Calculated properties

| Formula | Symmetry | System | Method | net magnetic moment μ [μB/atom] | observed |
|---|---|---|---|---|---|
| tetragonal Fe$_2$B | - | - | LAK | 1.61 | saturation moment per atom = 1.27 μB (extrapolated to 0 K) |
| orthorhombic Ni$_6$PdPt$_2$Fe$_3$ | Pmm2 | - | PBEsol | 1.15 | - |
| tetragonal Ni$_2$CoFe | I4/mmm | biaxially strained by +1.2% in the (001) plane | AM05 | 1.42 | - |
| tetragonal IrCo$_7$Ti$_8$ | I4/mmm | at a pressure of 8 GPa | PBEsol | 0.31 | - |
| trigonal CrLiCs$_2$Br$_6$ | P$\bar{3}$m1 | ferromagnetic alignment | HSE06 | 0.30 | - |
| Pb2V3O8 | C2/m | - | PBEsol | 0.23 | - |
| orthorhombic Mn$_3$B | Pnma | - | SCAN | 2.46 | - |
| cubic Ni$_2$GeO$_4$ | Fd$\bar{3}$m | +3% [110] uniaxial strain | HSE06 | 0.57 | - |
| orthorhombic Cu$_3$Cr | Pmmn | biaxially strained by +2% in the (001) plane | MS0 | 0.00 | - |
| hexagonal Co$_4$NbTa | P6$_3$mc | FM ordering | WC | 0.09 | - |
| L12 Pd$_3$Cr | - | - | HSE06 | 0.17 | - |
| trigonal RhIrBaO$_6$ | P$\bar{3}$1m | - | SOGGA | 0.01 | - |
| tetragonal CoMoNb$_2$ | P4/mmm | - | TPSS | 0.31 | - |
| rhombohedral Co$_3$RuGeSi$_3$ | R3 | biaxially strained by -1% in the (0001) plane | PBEsol | 0.11 | - |
| orthorhombic MnCdSSe | Pmm2 | - | TM | 1.25 | - |
| tetragonal RuCo$_8$ | I4/mmm | - | r²SCAN+rVV10 | 1.83 | - |